First-principles data

rev-vdW-DF2+U run on rubidium nickel chloride (RbNiCl₃) in #194 finished: largest atomic spin magnetic moment = 1.703 μB [measured: ordered moment 1.6 μB (for Ni, extrapolated to 0 K)]